| compound | symmetry | system | theory | mean atomic volume [Å³ per atom] |
|---|---|---|---|---|
| rhombohedral KYTe2 | R-3m, rhombohedral | - | LDA | 33 |
| Na2Au2Ba2Te3Se | P1 | - | PBEsol | 33 |
| BaSnF4 | P4/mmm | - | PBEsol | 18 |
| monoclinic Cu2CdGeSSe3 | Cm, monoclinic | under 2 GPa | PBEsol | 21 |